r²SCAN gives ZrTiCr₂Fe₂ (Cm, No. 8) a zirconium 4d density of states at the Fermi energy per eV per zirconium atom of 0.46, a titanium 3d density of states at the Fermi energy per eV per titanium atom of 0.48, a chromium 3d density of states at the Fermi energy per eV per chromium atom of 0.64 and an iron 3d density of states at the Fermi energy per eV per iron atom of 0.42.